According to HSE, MgZn₂Cd₂HgTe₆ (Cm, No. 8) has an enthalpy of mixing ΔH_mix from the Cm end members Mg₃Cd₂HgTe₆ and Zn₃Cd₂HgTe₆ of 3.501 meV atom⁻¹.